{"compound": "uncovered (110) face of tungsten", "system": "surface W atom (bonded to 10 W, and to Ti and Br of the adsorbate; level with the adsorbate-free surface's top heavy atom; one of 4 alike) beside reacted TiBr4 (split into Br2Ti (on W) and 2 × Br (on W)), coverage 0.88 per nm²", "method": "r2SCAN ΔSCF on r2SCAN+rVV10 geometries", "remark": "its lab check passed, but had no case like this; other products may be lower", "W 4f7/2 BE (vs. E_F, one-point calibration to experiment) [eV]": 31.08, "W 4f7/2 BE shift from the substrate signal [eV]": -0.31, "W 4f7/2 BE shift from the substrate line (initial-state part only) [eV]": -0.22, "final-state contribution to the W 4f7/2 core-level shift relative to the substrate peak [eV]": -0.09}